Calculated properties

NbRuAl2 (space group I-4m2) | DFT (r2SCAN) | cell volume per atom 15.2 Å³ per atom